Relaxed structures from a DFT study of the reaction SiH2Cl2(g) → SiHCl2* + H* (dissociative adsorption) at the two atoms of one dimer (bare Si and bare Si) on clean Si(001)-2×1, with one As atom just under the site

They can include metastable forms and reference structures, such as a clean host or a free molecule. Learned potentials proposed many of the starting structures, and made any amorphous part.

A slab (AsCl2H34Si112, net moment 1 μB), relaxed in r2SCAN+rVV10 with the first 64 atoms held:
149
Lattice="15.3748 0 0 0 15.3748 0 0 0 25" pbc="T T F"
H 1.922 0.789 6
H 5.766 0.789 6
H 9.609 0.789 6
H 13.453 0.789 6
H 1.922 3.055 6
H 5.766 3.055 6
H 9.609 3.055 6
H 13.453 3.055 6
H 1.922 4.633 6
H 5.766 4.633 6
H 9.609 4.633 6
H 13.453 4.633 6
H 1.922 6.899 6
H 5.766 6.899 6
H 9.609 6.899 6
H 13.453 6.899 6
H 1.922 8.476 6
H 5.766 8.476 6
H 9.609 8.476 6
H 13.453 8.476 6
H 1.922 10.742 6
H 5.766 10.742 6
H 9.609 10.742 6
H 13.453 10.742 6
H 1.922 12.32 6
H 5.766 12.32 6
H 9.609 12.32 6
H 13.453 12.32 6
H 1.922 14.586 6
H 5.766 14.586 6
H 9.609 14.586 6
H 13.453 14.586 6
Si 1.922 1.922 6.968
Si 5.766 1.922 6.968
Si 9.609 1.922 6.968
Si 13.453 1.922 6.968
Si 1.922 5.766 6.968
Si 5.766 5.766 6.968
Si 9.609 5.766 6.968
Si 13.453 5.766 6.968
Si 1.922 9.609 6.968
Si 5.766 9.609 6.968
Si 9.609 9.609 6.968
Si 13.453 9.609 6.968
Si 1.922 13.453 6.968
Si 5.766 13.453 6.968
Si 9.609 13.453 6.968
Si 13.453 13.453 6.968
Si 0 1.922 8.327
Si 3.844 1.922 8.327
Si 7.687 1.922 8.327
Si 11.531 1.922 8.327
Si 0 5.766 8.327
Si 3.844 5.766 8.327
Si 7.687 5.766 8.327
Si 11.531 5.766 8.327
Si 0 9.609 8.327
Si 3.844 9.609 8.327
Si 7.687 9.609 8.327
Si 11.531 9.609 8.327
Si 0 13.453 8.327
Si 3.844 13.453 8.327
Si 7.687 13.453 8.327
Si 11.531 13.453 8.327
Si 3.881 0.001 9.696
Si 7.656 -0.001 9.697
Si 11.562 0.001 9.685
Si 15.327 0 9.676
Si 3.891 3.843 9.672
Si 7.663 3.844 9.675
Si 11.582 3.841 9.689
Si 15.344 3.844 9.692
Si 3.864 7.69 9.684
Si 7.649 7.69 9.682
Si 11.567 7.688 9.678
Si 15.324 7.687 9.674
Si 3.887 11.532 9.675
Si 7.648 11.53 9.677
Si 11.561 11.528 9.697
Si 15.333 11.532 9.691
Si 1.904 0.003 10.942
Si 1.946 3.843 10.94
Si 9.616 3.805 10.943
Si 1.898 7.69 10.941
Si 9.608 7.697 10.944
Si 1.933 11.538 10.935
Si 9.59 11.524 10.956
Si 9.617 15.371 10.969
Si 13.449 -0.001 11.129
Si 5.779 3.823 11.114
Si 5.757 7.719 11.127
Si 13.447 7.685 11.128
Si 5.767 11.542 11.125
Si 5.77 0.004 11.159
Si 13.464 3.839 11.158
Si 13.45 11.528 11.158
Si 9.715 5.747 12.204
Si 1.932 1.925 12.271
Si 9.631 1.912 12.307
Si 1.935 5.765 12.264
Si 1.911 9.618 12.259
Si 9.597 9.602 12.289
Si 9.602 13.442 12.282
Si 1.922 13.455 12.269
Si 5.718 5.771 12.47
Si 13.459 5.774 12.547
Si 5.752 9.631 12.546
Si 13.448 13.462 12.549
Si 5.786 1.932 12.565
Si 13.455 1.907 12.555
Si 13.443 9.592 12.551
Si 5.772 13.446 12.557
As 7.837 5.699 13.686
Si 0.112 1.811 13.803
Si 11.435 1.836 13.809
Si 3.75 2.038 13.803
Si 7.811 2.055 13.824
Si 3.748 5.66 13.813
Si 11.43 5.835 13.798
Si 0.118 5.874 13.801
Si 0.101 9.496 13.802
Si 11.416 9.489 13.809
Si 3.722 9.732 13.786
Si 7.768 9.749 13.809
Si 3.74 13.342 13.799
Si 7.796 13.354 13.815
Si 11.424 13.55 13.803
Si 0.103 13.565 13.8
Si 2.869 0.003 14.534
Si 8.677 0.017 14.527
Si 0.995 3.842 14.536
Si 2.867 7.7 14.535
Si 0.977 11.531 14.532
Si 10.546 11.523 14.528
Si 8.695 7.752 14.558
Si 10.681 3.837 14.731
Si 10.893 -0.001 15.226
Si 0.647 0 15.258
Si 3.223 3.844 15.271
Si 8.358 3.881 15.307
Si 0.644 7.685 15.263
Si 10.93 7.656 15.267
Si 3.202 11.532 15.259
Si 8.327 11.54 15.272
H 5.795 5.874 16.145
H 7.85 7.216 16.39
Si 6.502 6.858 16.98
Cl 5.432 8.599 16.982
Cl 6.781 6.182 18.865

A slab (AsCl2H34Si112, net moment 1 μB), relaxed in r2SCAN+rVV10 with the first 64 atoms held:
149
Lattice="15.3748 0 0 0 15.3748 0 0 0 25" pbc="T T F"
H 1.922 0.789 6
H 5.766 0.789 6
H 9.609 0.789 6
H 13.453 0.789 6
H 1.922 3.055 6
H 5.766 3.055 6
H 9.609 3.055 6
H 13.453 3.055 6
H 1.922 4.633 6
H 5.766 4.633 6
H 9.609 4.633 6
H 13.453 4.633 6
H 1.922 6.899 6
H 5.766 6.899 6
H 9.609 6.899 6
H 13.453 6.899 6
H 1.922 8.476 6
H 5.766 8.476 6
H 9.609 8.476 6
H 13.453 8.476 6
H 1.922 10.742 6
H 5.766 10.742 6
H 9.609 10.742 6
H 13.453 10.742 6
H 1.922 12.32 6
H 5.766 12.32 6
H 9.609 12.32 6
H 13.453 12.32 6
H 1.922 14.586 6
H 5.766 14.586 6
H 9.609 14.586 6
H 13.453 14.586 6
Si 1.922 1.922 6.968
Si 5.766 1.922 6.968
Si 9.609 1.922 6.968
Si 13.453 1.922 6.968
Si 1.922 5.766 6.968
Si 5.766 5.766 6.968
Si 9.609 5.766 6.968
Si 13.453 5.766 6.968
Si 1.922 9.609 6.968
Si 5.766 9.609 6.968
Si 9.609 9.609 6.968
Si 13.453 9.609 6.968
Si 1.922 13.453 6.968
Si 5.766 13.453 6.968
Si 9.609 13.453 6.968
Si 13.453 13.453 6.968
Si 0 1.922 8.327
Si 3.844 1.922 8.327
Si 7.687 1.922 8.327
Si 11.531 1.922 8.327
Si 0 5.766 8.327
Si 3.844 5.766 8.327
Si 7.687 5.766 8.327
Si 11.531 5.766 8.327
Si 0 9.609 8.327
Si 3.844 9.609 8.327
Si 7.687 9.609 8.327
Si 11.531 9.609 8.327
Si 0 13.453 8.327
Si 3.844 13.453 8.327
Si 7.687 13.453 8.327
Si 11.531 13.453 8.327
Si 3.881 0 9.695
Si 7.656 -0.001 9.697
Si 11.562 0 9.684
Si 15.327 0 9.675
Si 3.891 3.844 9.673
Si 7.663 3.844 9.676
Si 11.579 3.842 9.691
Si 15.344 3.844 9.693
Si 3.865 7.69 9.684
Si 7.648 7.689 9.682
Si 11.565 7.687 9.678
Si 15.325 7.686 9.673
Si 3.887 11.532 9.675
Si 7.65 11.531 9.678
Si 11.564 11.529 9.695
Si 15.335 11.531 9.691
Si 1.904 0.002 10.939
Si 1.946 3.842 10.941
Si 9.614 3.809 10.949
Si 1.898 7.688 10.942
Si 9.607 7.696 10.946
Si 1.935 11.536 10.936
Si 9.595 11.53 10.954
Si 9.617 15.369 10.969
Si 13.449 -0.001 11.126
Si 5.779 3.824 11.117
Si 5.757 7.717 11.129
Si 13.447 7.685 11.126
Si 5.767 11.543 11.124
Si 5.769 0.003 11.157
Si 13.463 3.839 11.157
Si 13.451 11.53 11.156
Si 9.702 5.75 12.215
Si 1.93 1.921 12.27
Si 9.629 1.909 12.304
Si 1.937 5.765 12.267
Si 1.912 9.615 12.26
Si 9.604 9.608 12.278
Si 9.603 13.443 12.287
Si 1.921 13.455 12.268
Si 5.717 5.772 12.479
Si 13.459 5.775 12.544
Si 5.751 9.632 12.543
Si 13.445 9.593 12.546
Si 13.449 13.463 12.547
Si 5.783 1.93 12.563
Si 13.457 1.906 12.552
Si 5.772 13.446 12.556
As 7.827 5.697 13.712
Si 0.112 1.807 13.803
Si 11.438 1.823 13.808
Si 3.748 2.035 13.802
Si 7.809 2.044 13.815
Si 3.748 5.661 13.821
Si 11.431 5.846 13.8
Si 0.116 5.873 13.801
Si 0.1 9.496 13.799
Si 11.418 9.494 13.801
Si 3.724 9.732 13.79
Si 7.775 9.755 13.789
Si 3.739 13.346 13.797
Si 7.794 13.354 13.816
Si 0.102 13.569 13.799
Si 11.427 13.554 13.806
Si 2.863 0.004 14.533
Si 8.678 0.013 14.523
Si 0.992 3.84 14.535
Si 2.863 7.7 14.534
Si 8.697 7.76 14.536
Si 0.973 11.533 14.528
Si 10.552 11.527 14.521
Si 10.645 3.833 14.657
Si 10.893 15.372 15.24
Si 0.641 -0.001 15.267
Si 3.218 3.84 15.269
Si 8.352 3.858 15.311
Si 0.641 7.686 15.262
Si 10.924 7.668 15.267
Si 3.197 11.536 15.255
Si 8.331 11.537 15.269
H 7.732 7.312 16.25
Cl 5.465 8.87 17.004
Si 7.184 7.914 17.526
H 8.153 8.866 18.084
Cl 6.825 6.391 18.808
